Relaxed structures from a DFT study of Mg on Ga's site at the Ga core of the 30° Shockley partial in GaSb (F-43m)

They can include metastable forms and reference structures, such as a clean host or a free molecule. Learned potentials proposed many of the starting structures, and made any amorphous part.

The defect in the dipole's cell (Ga287MgSb288, charge +1), relaxed in r2SCAN:
576
Lattice="23.1983 -21.2788 1.0439 21.9976 21.2788 -0.9209 0 0 17.3492" pbc="T T T"
Sb 13.515 10.172 -0.382
Ga 16.041 11.045 -0.251
Ga 31.072 11.067 -0.317
Sb 18.606 6.635 -0.195
Sb 26.128 6.624 -0.154
Ga 21.115 7.512 -0.158
Ga 28.619 7.513 -0.206
Sb 21.085 10.167 -0.179
Sb 28.588 10.162 -0.222
Ga 23.591 11.047 -0.171
Sb 16.07 13.709 -0.229
Ga 18.591 14.592 -0.155
Ga 26.09 14.589 -0.169
Sb 23.704 3.084 -0.064
Ga 18.674 3.982 -0.119
Ga 26.194 3.971 -0.083
Sb 23.591 13.703 -0.141
Sb 26.118 17.244 -0.096
Sb 18.658 17.251 -0.076
Ga 21.18 18.153 -0.043
Sb 21.342 -0.45 0.08
Ga 16.464 0.45 0.064
Ga 23.832 0.433 0.066
Ga 21.496 -3.101 0.2
Sb 14.021 -0.481 0.151
Ga 14.036 -3.142 0.303
Ga 29.04 -3.114 0.294
Sb 31.681 -7.523 0.448
Ga 11.607 -6.824 0.496
Sb 11.627 -4.211 0.505
Sb 34.209 -3.907 0.468
Sb 9.076 -7.58 0.634
Ga 34.2 -6.59 0.553
Ga 6.606 -3.128 0.765
Ga 36.758 -3.034 0.901
Sb 6.65 -0.452 0.921
Ga 4.214 0.481 1.027
Sb 44.596 -0.458 1.157
Ga 42.123 0.451 1.211
Sb 36.902 -0.372 1.301
Sb 4.568 3.12 1.294
Ga 7.123 3.986 1.37
Sb 7.179 6.646 1.478
Ga 37.313 4.058 1.592
Sb 37.353 6.698 1.642
Ga 9.716 7.492 1.695
Sb 12.361 3.043 1.832
Sb 34.82 3.247 1.825
Ga 32.333 7.617 1.834
Sb 32.329 10.244 1.843
Ga 12.254 11.084 1.76
Sb 14.812 6.631 1.867
Sb 17.312 10.169 1.93
Sb 10.366 -0.673 1.999
Ga 14.867 3.973 1.953
Ga 29.935 3.991 2.031
Sb 22.373 6.626 2.022
Sb 29.876 6.646 1.958
Ga 17.33 7.511 1.958
Ga 24.873 7.506 2.015
Sb 24.84 10.159 1.995
Ga 19.827 11.05 1.986
Ga 27.337 11.042 1.955
Sb 19.842 13.708 2.016
Sb 27.328 13.692 1.982
Ga 22.351 14.594 2.038
Sb 19.943 3.091 2.076
Sb 27.453 3.091 2.093
Ga 22.443 3.972 2.093
Sb 22.404 17.251 2.118
Ga 24.91 18.151 2.101
Sb 32.488 -0.443 2.2
Ga 27.557 0.438 2.244
Ga 22.769 -17.263 2.332
Sb 25.087 -0.46 2.254
Sb 17.615 -0.447 2.294
Ga 12.735 0.437 2.263
Ga 20.103 0.444 2.253
Sb 20.265 -18.164 2.357
Sb 22.834 -14.609 2.42
Ga 25.345 -13.726 2.436
Ga 22.823 -6.643 2.446
Sb 22.76 -3.991 2.381
Ga 17.755 -3.099 2.399
Ga 25.259 -3.111 2.393
Ga 17.847 -13.701 2.481
Sb 17.85 -11.053 2.514
Sb 25.365 -11.069 2.472
Ga 20.349 -10.174 2.469
Ga 27.88 -10.193 2.523
Sb 20.323 -7.523 2.457
Sb 27.869 -7.535 2.502
Ga 15.314 -6.652 2.534
Sb 15.273 -4.001 2.482
Sb 30.339 -3.991 2.5
Ga 30.384 -6.651 2.587
Ga 10.334 -3.261 2.61
Ga 32.845 -3.065 2.558
Ga 34.789 0.722 2.631
Sb 32.94 -11.108 2.692
Ga 12.845 -10.204 2.661
Sb 12.833 -7.565 2.692
Sb 35.474 -7.515 2.751
Ga 7.822 -6.711 2.821
Sb 7.838 -4.069 2.879
Ga 38.005 -6.659 2.966
Sb 38.061 -3.994 3.036
Ga 8.108 0.452 2.985
Ga 40.611 -3.127 3.14
Sb 3.06 -0.46 3.201
Ga 0.593 0.458 3.253
Sb 40.878 -0.468 3.352
Ga 38.412 0.411 3.402
Sb 8.432 3.066 3.525
Sb 38.541 3.095 3.7
Ga 36.109 7.569 3.831
Ga 10.999 3.88 3.924
Sb 10.995 6.569 3.896
Ga 33.621 4.185 3.993
Sb 33.587 6.792 3.985
Ga 13.515 7.493 4.009
Sb 13.517 10.171 3.955
Ga 31.079 11.082 4.033
Sb 18.599 6.627 4.145
Ga 28.624 7.525 4.129
Sb 28.592 10.176 4.117
Ga 16.039 11.051 4.083
Sb 16.062 13.718 4.101
Sb 16.152 3.09 4.166
Sb 31.208 3.098 4.18
Ga 18.666 3.972 4.223
Sb 26.134 6.63 4.186
Ga 21.109 7.509 4.182
Sb 21.085 10.166 4.159
Ga 23.592 11.05 4.167
Sb 23.602 13.707 4.196
Ga 18.585 14.591 4.185
Ga 26.105 14.596 4.169
Sb 26.154 17.255 4.241
Sb 23.711 3.089 4.276
Ga 26.2 3.977 4.253
Sb 18.644 17.25 4.265
Ga 21.163 18.15 4.298
Sb 28.808 -0.455 4.433
Sb 21.384 -0.45 4.421
Ga 16.295 0.447 4.432
Ga 23.863 0.439 4.416
Ga 31.277 0.42 4.381
Sb 24.004 -18.159 4.491
Ga 19.026 -17.263 4.544
Ga 26.525 -17.26 4.514
Ga 21.507 -3.102 4.541
Sb 13.793 -0.474 4.545
Sb 19.085 -14.607 4.627
Sb 26.597 -14.604 4.608
Ga 21.585 -13.719 4.596
Sb 21.598 -11.063 4.634
Ga 24.105 -10.182 4.637
Sb 24.085 -7.527 4.623
Ga 19.074 -6.641 4.627
Sb 19.016 -3.99 4.566
Sb 26.537 -3.997 4.582
Ga 14.009 -3.121 4.645
Ga 29.041 -3.103 4.63
Ga 29.12 -13.727 4.679
Sb 29.155 -11.063 4.705
Ga 16.604 -10.174 4.694
Sb 16.581 -7.527 4.687
Ga 26.595 -6.653 4.655
Sb 14.118 -11.078 4.788
Ga 31.681 -10.186 4.831
Sb 31.694 -7.508 4.778
Ga 11.543 -6.641 4.845
Sb 34.243 -3.886 4.783
Ga 34.214 -6.575 4.877
Sb 11.52 -3.973 4.858
Sb 9.064 -7.555 4.982
Ga 6.666 -3.143 5.097
Ga 36.819 -3.092 5.211
Sb 6.916 -0.478 5.203
Ga 34.902 0.71 5.163
Ga 4.418 0.454 5.325
Sb 44.53 -0.46 5.515
Sb 37.197 -0.464 5.593
Ga 42.063 0.456 5.566
Sb 4.595 3.111 5.622
Ga 7.138 3.979 5.689
Sb 7.191 6.643 5.802
Ga 37.352 4.079 5.884
Sb 37.369 6.713 5.974
Ga 9.723 7.494 6.025
Sb 34.886 3.209 6.071
Ga 12.255 11.089 6.094
Sb 12.321 3.025 6.189
Sb 14.798 6.616 6.21
Ga 32.345 7.594 6.179
Sb 32.335 10.226 6.187
Ga 14.847 3.95 6.298
Ga 29.939 3.991 6.324
Sb 29.879 6.646 6.291
Ga 17.32 7.503 6.295
Sb 17.308 10.163 6.262
Sb 24.837 10.159 6.335
Ga 19.823 11.046 6.323
Ga 27.333 11.038 6.296
Sb 27.321 13.687 6.329
Sb 19.946 3.093 6.412
Sb 27.46 3.09 6.43
Ga 22.444 3.975 6.429
Sb 22.373 6.627 6.359
Ga 24.872 7.507 6.351
Sb 19.842 13.705 6.351
Ga 22.353 14.595 6.371
Sb 22.409 17.252 6.446
Ga 24.916 18.158 6.426
Sb 32.773 -0.371 6.47
Sb 17.639 -0.453 6.568
Sb 25.112 -0.454 6.61
Ga 20.116 0.444 6.557
Ga 27.596 0.438 6.595
Sb 20.259 -18.16 6.693
Ga 22.766 -17.259 6.671
Sb 22.768 -3.985 6.724
Ga 17.754 -3.105 6.723
Ga 25.27 -3.106 6.733
Sb 22.832 -14.604 6.757
Ga 17.862 -13.693 6.811
Ga 25.342 -13.714 6.774
Sb 25.37 -11.057 6.808
Ga 20.355 -10.169 6.809
Sb 20.327 -7.517 6.8
Sb 27.886 -7.517 6.836
Ga 22.829 -6.639 6.786
Sb 15.274 -4.008 6.801
Sb 30.376 -3.962 6.824
Ga 12.569 0.422 6.764
Sb 17.857 -11.047 6.853
Ga 27.887 -10.179 6.862
Ga 15.318 -6.659 6.858
Ga 30.406 -6.629 6.917
Ga 32.887 -3.016 6.864
Sb 32.942 -11.105 7.025
Ga 12.847 -10.214 6.954
Sb 12.835 -7.576 6.953
Sb 35.472 -7.509 7.085
Ga 10.304 -3.255 7.137
Ga 7.812 -6.715 7.176
Ga 38.007 -6.673 7.311
Sb 7.814 -4.078 7.259
Sb 38.065 -4.01 7.387
Ga 40.606 -3.127 7.489
Sb 3.105 -0.45 7.466
Ga 0.63 0.46 7.539
Ga 7.938 0.479 7.492
Sb 10.29 -0.665 7.75
Sb 40.845 -0.463 7.733
Ga 38.396 0.498 7.767
Sb 8.393 3.09 7.881
Sb 38.541 3.148 8.032
Sb 10.983 6.577 8.237
Ga 36.116 7.587 8.161
Ga 10.976 3.893 8.273
Ga 33.631 4.058 8.266
Sb 33.626 6.704 8.303
Ga 13.508 7.497 8.347
Sb 13.514 10.175 8.291
Ga 16.042 11.041 8.42
Ga 31.071 11.069 8.366
Sb 16.071 13.704 8.439
Sb 16.169 3.087 8.502
Sb 31.187 3.126 8.512
Sb 18.603 6.638 8.481
Sb 26.127 6.626 8.523
Ga 21.111 7.514 8.518
Ga 28.62 7.51 8.465
Sb 21.082 10.169 8.498
Sb 28.589 10.16 8.454
Ga 23.588 11.05 8.506
Sb 23.588 13.705 8.537
Ga 18.591 14.592 8.521
Ga 26.088 14.591 8.508
Ga 31.444 0.486 8.633
Sb 23.708 3.085 8.611
Ga 18.67 3.985 8.557
Ga 26.198 3.974 8.586
Sb 26.116 17.246 8.582
Sb 18.658 17.252 8.603
Ga 21.182 18.153 8.634
Sb 28.946 -0.447 8.742
Ga 16.457 0.451 8.741
Sb 24.011 -18.158 8.822
Ga 26.533 -17.262 8.841
Sb 14.016 -0.481 8.827
Sb 21.344 -0.448 8.761
Ga 23.835 0.434 8.751
Ga 19.045 -17.253 8.886
Sb 26.601 -14.606 8.935
Ga 21.591 -13.714 8.936
Sb 19.003 -3.984 8.904
Sb 26.563 -3.982 8.918
Ga 21.496 -3.099 8.876
Sb 19.089 -14.598 8.966
Ga 29.127 -13.738 9.009
Sb 21.607 -11.058 8.971
Sb 29.156 -11.07 9.04
Ga 16.596 -10.174 9.03
Ga 24.113 -10.175 8.975
Sb 16.566 -7.525 9.027
Sb 24.1 -7.519 8.959
Ga 19.062 -6.637 8.965
Ga 26.611 -6.64 8.99
Ga 14.034 -3.143 8.979
Ga 29.079 -3.101 8.962
Sb 14.096 -11.048 9.124
Sb 31.69 -7.511 9.116
Sb 34.219 -3.896 9.115
Ga 31.68 -10.19 9.167
Ga 11.606 -6.823 9.172
Ga 34.211 -6.588 9.218
Sb 11.625 -4.211 9.18
Sb 9.075 -7.578 9.316
Ga 6.604 -3.125 9.443
Ga 36.779 -3.131 9.549
Sb 6.647 -0.449 9.601
Ga 4.211 0.482 9.709
Sb 44.606 -0.459 9.836
Sb 37.114 -0.467 9.89
Ga 42.139 0.456 9.889
Sb 4.566 3.122 9.97
Ga 7.122 3.986 10.045
Ga 37.382 4.092 10.246
Sb 7.178 6.646 10.152
Sb 37.368 6.724 10.309
Ga 34.872 0.717 10.441
Ga 9.715 7.492 10.369
Ga 12.251 11.085 10.434
Sb 12.36 3.044 10.507
Sb 34.87 3.31 10.487
Sb 14.81 6.633 10.541
Ga 32.36 7.571 10.485
Sb 32.341 10.209 10.506
Ga 14.866 3.975 10.628
Sb 29.886 6.643 10.626
Ga 17.327 7.515 10.634
Sb 17.309 10.173 10.607
Ga 27.336 11.04 10.629
Sb 10.364 -0.673 10.676
Sb 19.942 3.092 10.749
Ga 29.937 3.989 10.693
Sb 22.371 6.627 10.696
Ga 24.871 7.508 10.689
Sb 24.838 10.16 10.67
Ga 19.823 11.052 10.663
Sb 19.837 13.71 10.695
Sb 27.328 13.691 10.657
Ga 22.347 14.596 10.715
Sb 27.461 3.087 10.76
Ga 22.442 3.974 10.764
Sb 22.399 17.253 10.798
Ga 24.906 18.152 10.779
Sb 25.143 -0.454 10.91
Sb 32.603 -0.448 10.941
Ga 12.732 0.437 10.939
Ga 20.096 0.444 10.926
Ga 27.638 0.435 10.885
Sb 20.269 -18.158 11.034
Ga 22.775 -17.259 11.008
Sb 17.609 -0.448 10.968
Sb 22.837 -14.604 11.094
Ga 25.349 -13.721 11.11
Sb 25.371 -11.063 11.146
Ga 20.356 -10.168 11.142
Sb 20.33 -7.517 11.129
Ga 22.831 -6.637 11.117
Sb 22.771 -3.984 11.051
Ga 17.753 -3.1 11.072
Ga 25.274 -3.106 11.062
Ga 17.867 -13.691 11.152
Sb 17.857 -11.045 11.186
Ga 27.887 -10.186 11.197
Sb 27.882 -7.524 11.175
Ga 15.313 -6.656 11.207
Sb 15.272 -4.004 11.155
Sb 30.372 -3.978 11.175
Ga 12.847 -10.211 11.329
Ga 30.401 -6.644 11.262
Ga 10.334 -3.261 11.286
Ga 32.907 -3.103 11.256
Sb 32.937 -11.107 11.365
Sb 12.832 -7.572 11.364
Sb 35.467 -7.513 11.428
Ga 7.821 -6.709 11.498
Ga 38.007 -6.688 11.639
Sb 7.838 -4.067 11.556
Sb 38.064 -4.028 11.714
Ga 8.108 0.454 11.662
Ga 40.6 -3.125 11.816
Sb 3.052 -0.459 11.883
Ga 0.582 0.458 11.941
Sb 40.857 -0.458 12.016
Ga 38.412 0.497 12.089
Sb 8.432 3.067 12.2
Sb 38.535 3.153 12.401
Ga 36.119 7.564 12.51
Ga 10.999 3.881 12.598
Sb 10.993 6.57 12.571
Sb 33.604 6.751 12.648
Sb 13.514 10.174 12.631
Ga 33.592 4.13 12.705
Ga 13.514 7.495 12.684
Ga 31.087 11.065 12.695
Sb 16.151 3.09 12.84
Sb 18.597 6.629 12.819
Ga 28.628 7.521 12.8
Sb 21.084 10.166 12.834
Sb 28.595 10.171 12.787
Ga 23.59 11.05 12.842
Ga 16.036 11.055 12.764
Sb 16.055 13.722 12.79
Ga 26.104 14.596 12.843
Sb 23.712 3.088 12.942
Sb 31.175 3.11 12.872
Ga 18.665 3.974 12.896
Ga 26.2 3.975 12.921
Sb 26.137 6.628 12.855
Ga 21.108 7.51 12.856
Sb 23.601 13.708 12.871
Ga 18.578 14.598 12.862
Sb 18.631 17.259 12.947
Sb 26.155 17.255 12.915
Ga 21.153 18.154 12.976
Sb 21.391 -0.45 13.079
Sb 28.858 -0.461 13.094
Ga 16.293 0.446 13.106
Ga 23.875 0.437 13.062
Ga 31.33 0.46 13.118
Sb 24.001 -18.159 13.17
Ga 19.04 -17.254 13.225
Ga 26.523 -17.261 13.191
Sb 19.017 -3.99 13.238
Ga 21.508 -3.102 13.21
Sb 13.792 -0.475 13.219
Sb 19.089 -14.597 13.307
Sb 26.593 -14.606 13.283
Ga 21.59 -13.715 13.272
Sb 21.601 -11.059 13.308
Ga 24.107 -10.18 13.31
Sb 24.088 -7.524 13.295
Ga 26.599 -6.652 13.327
Ga 19.075 -6.641 13.299
Sb 26.544 -3.994 13.253
Ga 14.009 -3.124 13.318
Ga 29.055 -3.115 13.306
Ga 29.118 -13.731 13.353
Sb 29.152 -11.068 13.381
Ga 16.605 -10.177 13.368
Sb 16.581 -7.529 13.36
Sb 14.116 -11.081 13.46
Ga 31.678 -10.194 13.507
Sb 31.688 -7.518 13.46
Ga 11.544 -6.646 13.518
Sb 11.521 -3.978 13.532
Sb 34.243 -3.903 13.501
Sb 9.069 -7.568 13.649
Ga 34.209 -6.589 13.566
Ga 6.666 -3.142 13.773
Ga 36.836 -3.129 13.892
Sb 6.915 -0.476 13.879
Ga 4.417 0.453 14.001
Sb 37.193 -0.508 14.179
Sb 44.495 -0.455 14.196
Ga 42.013 0.453 14.264
Sb 4.595 3.11 14.297
Ga 7.137 3.978 14.364
Sb 7.189 6.642 14.477
Ga 37.346 4.132 14.609
Sb 37.381 6.754 14.665
Ga 9.721 7.492 14.7
Sb 34.867 3.347 14.834
Ga 12.252 11.084 14.773
Sb 12.322 3.025 14.863
Sb 14.798 6.616 14.884
Ga 32.353 7.575 14.851
Sb 17.307 10.165 14.941
Sb 32.338 10.213 14.851
Mg 34.915 0.66 15
Ga 14.848 3.951 14.973
Ga 29.918 3.999 15.038
Sb 22.375 6.625 15.03
Sb 29.877 6.649 14.966
Ga 17.32 7.504 14.971
Ga 24.875 7.504 15.023
Sb 24.839 10.157 15.006
Ga 19.823 11.047 14.997
Ga 27.336 11.036 14.967
Sb 19.84 13.707 15.023
Sb 27.324 13.685 15
Ga 22.351 14.595 15.045
Sb 19.948 3.091 15.083
Sb 27.446 3.087 15.101
Ga 22.446 3.973 15.099
Sb 22.407 17.253 15.119
Ga 24.914 18.158 15.099
Sb 17.644 -0.454 15.238
Ga 20.123 0.443 15.222
Ga 27.578 0.434 15.241
Ga 22.757 -17.265 15.349
Sb 25.098 -0.458 15.26
Sb 32.515 -0.498 15.319
Sb 20.247 -18.164 15.38
Sb 22.823 -14.611 15.434
Sb 22.766 -3.986 15.394
Ga 17.756 -3.105 15.395
Ga 25.266 -3.109 15.402
Ga 12.572 0.421 15.438
Ga 17.875 -13.673 15.494
Ga 25.333 -13.725 15.45
Sb 25.357 -11.071 15.484
Sb 17.862 -11.032 15.53
Ga 20.36 -10.161 15.484
Ga 27.873 -10.202 15.538
Sb 20.328 -7.512 15.473
Sb 27.859 -7.547 15.514
Ga 15.319 -6.661 15.532
Ga 22.829 -6.638 15.459
Sb 15.275 -4.009 15.474
Sb 30.324 -4.026 15.513
Ga 12.847 -10.218 15.63
Sb 12.836 -7.579 15.627
Ga 30.373 -6.678 15.602
Ga 32.824 -3.117 15.588
Sb 32.939 -11.108 15.703
Sb 35.466 -7.516 15.772
Ga 7.816 -6.72 15.842
Ga 10.306 -3.257 15.81
Sb 7.816 -4.082 15.929
Ga 37.996 -6.663 16.003
Sb 38.041 -3.999 16.101
Sb 3.098 -0.45 16.137
Ga 40.584 -3.122 16.172
Ga 0.62 0.458 16.211
Ga 7.941 0.479 16.165
Sb 10.293 -0.666 16.422
Sb 40.77 -0.457 16.435
Ga 38.282 0.459 16.473
Sb 8.395 3.09 16.556
Sb 38.513 3.128 16.729
Ga 10.978 3.893 16.947
Sb 10.984 6.577 16.912
Ga 36.101 7.592 16.856
Ga 33.602 4.121 17.017
Sb 33.595 6.75 17.02
Ga 13.509 7.495 17.022
Sb 16.172 3.086 17.176
Sb 31.169 3.118 17.2
Sb 28.791 -0.464 17.444
Ga 31.235 0.462 17.382
Sb 24.009 -18.162 17.497
Ga 26.531 -17.265 17.515
Ga 19.017 -17.264 17.569
Sb 19.079 -14.607 17.648
Sb 26.597 -14.61 17.61
Ga 21.581 -13.722 17.614
Sb 21.598 -11.066 17.647
Sb 24.084 -7.53 17.635
Ga 19.062 -6.636 17.64
Sb 19.002 -3.983 17.578
Sb 26.534 -4 17.595
Ga 29.124 -13.743 17.685
Sb 29.151 -11.078 17.716
Ga 16.594 -10.171 17.709
Ga 24.103 -10.186 17.651
Sb 16.566 -7.522 17.703
Ga 26.592 -6.656 17.667
Sb 14.094 -11.043 17.806
Ga 31.675 -10.198 17.845
